Computed values

[HSE] TlAsSe₃ (space group P2₁), neutral V_Se defect (site 2 of 3), simulation box of 40 atoms: calculated largest gap near EF = 1.489 eV, calculated energy separation between the highest filled and lowest empty states = 1.489 eV
[HISS] Au₂MgF₈ (space group P2₁/c), Ga_Mg defect, 1 out of 4 (remark: doubtful: the run may have ended in a false, metastable or unconverged electronic or spin state): calculated largest gap near EF = 3.565 eV, calculated energy separation between the highest filled and lowest empty states = 0.000 eV, highest spin magnetic moment among all atomic sites = 0.329 μ_B